Computed values

1. solid Al(C9H19N2)2Cl (C9H19N2 has SMILES CCC(=NC(C)C)[N-]C(C)C), crystal of discrete molecules packed in C2/c, 2 f.u. in the primitive cell: rev-vdW-DF2 average Al-Cl bond distance 2.219 angstrom, average Al-N bond distance 1.966 angstrom, smallest intermolecular C–H separation 2.75 angstrom, smallest intermolecular Cl–H separation 2.82 angstrom, closest intermolecular H···H contact 2.24 angstrom, smallest intermolecular Al–C separation 4.34 angstrom
2. gaseous WCl5(thf), thf: tetrahydrofuran: PBE0-D3(BJ) permanent dipole moment 7.12 D, ε_HOMO -6.44 eV, theoretical HOMO-LUMO energy gap 2.38 eV, E_ZPVE 331.8 kJ mol⁻¹, entropy at 298 K and standard pressure 526 J/(mol K), ω of the strongest IR band (harmonic) 356 cm^-1
3. clean Si(001)-2×1, band of the twist of SiH2 bonded to Ge and Si (mixed with the wag of SiH2 bonded to Ge and Si; one mode per cell) at the reacting site after the step Si2H6(g) → Si2H5* + H* (at the two atoms of one dimer (bare Si and bare Ge)), 2.4 nm² cell: r2SCAN+rVV10 (remark: not checked against measurements; this method's intensities are noisy on Si and Ge, and weak ones by twofold or more; the product may have lower forms) IR intensity per cell from the dynamic dipole normal to the surface 0.8 km/mol
4. BaIr2In9 [P6/mmm, no. 191], structure optimized with r2SCAN: r2SCAN + Boltzmann transport with a constant mean free path (remark: this method missed its lab check) apparent carrier density 1/(e·abs(⟨RH⟩)) at 295 K 0.546 ×10²² cm⁻³, μH/λ at 295 K (mean free path λ in nm) 2.65 cm² V⁻¹ s⁻¹
5. BO_ads → B_ads + O_ads on Al3Sc(111), Al/Sc-terminated: optB88-vdW//rev-vdW-DF2 (remark: the same calculation in rev-vdW-DF2 missed its lab check; the saddle has no imaginary mode on a rigid slab; the surface itself rearranges) activation energy from the adsorbed reactant 0.53 eV
6. amorphous Ga-Zn oxide (Ga:Zn = 1:5), Zn atom (bonded to 4 O; 3.66 Å from the defect) at interstitial H (charge -1; as H on metal; nearest metals Ga at 1.6 Å, Zn at 2.0 Å, Zn at 2.8 Å, Zn at 2.9 Å and Zn at 3.1 Å): r2SCAN meta-GGA (remark: such values missed their lab check; a learned potential made the glass; usually not the lowest form at this charge; includes a lasting rearrangement of the glass) ⁶⁷Zn quadrupole coupling C_Q (eQV_zz/h) -13.9 MHz, EFG asymmetry parameter η 0.42
7. trigonal Te, substitutional H, dopant-favourable growth limit, (Δμ_H, Δμ_Te) = (-0.71, 0) eV with respect to the elements: r2SCAN+rVV10 with HSE06 band edges (remark: an unsure finite-size correction; not checked against measurements) energy of formation for net charge +1 with the electron chemical potential at the VBM 1.77 eV, energy of formation for net charge -1 with the electron chemical potential at the VBM 2.06 eV, defect formation energy E^f for a mid-gap Fermi level 1.75 eV
8. MoSi2 [I4/mmm], (101) surface, outer planes as cut: Si/Mo/Si/Si at depths of 0.0/1.0/2.0/3.0 Å, axes: 3.2 × 3.2 × 7.9 Å: RPBE//rev-vdW-DF2 (remark: not checked against measurements) surface energy σ 2.04 J m⁻²